{"formula": "La₂O₃(0001) (hexagonal phase, clean surface)", "case": "Mo atom (bonded to 6 C) of intact adsorbed Mo(CO)6, coverage = 0.83/nm2", "xc": "PBEsol ΔSCF on r²SCAN+rVV10 geometries", "remark": "its lab check passed, but had no case like this; its calibration, in a metal, may not carry over; a bond of the surface opens; a little less sure, as it converged slowly; less sure for a transition metal in a compound", "Mo 3d5/2 binding energy (referenced to the vacuum level of the adsorbate-free surface, calibrated to one measured line) [eV]": 232.53}
{"formula": "0.5 ML O(3-fold hollow)/Mo(110)-(2×1)", "case": "surface Mo atom (bonded to O and 10 Mo, and to C and O of the adsorbate; 1.1 Å below the adsorbate-free surface's top heavy atom; one of 3 alike) beside intact adsorbed tricarbonyl(1,3-cyclohexadiene)ruthenium, coverage = 0.89/nm2", "xc": "RPBE ΔSCF on r²SCAN+rVV10 geometries", "remark": "its lab check passed, but had no case like this; a bond of the surface opens", "BE(Mo 3d5/2) relative to the Fermi edge with single-line experimental calibration [eV]": 228.11, "XPS chemical shift of Mo 3d5/2 from the substrate component [eV]": 0.22}